First-principles data

Hf3ZrAu2 (P4mm); r²SCAN; elastic stiffness constant C11 219 GPa; elastic stiffness constant C12 80.2 GPa; elastic stiffness constant C13 115 GPa; elastic stiffness constant C33 183 GPa; elastic stiffness constant C44 81.3 GPa; elastic stiffness constant C66 50.4 GPa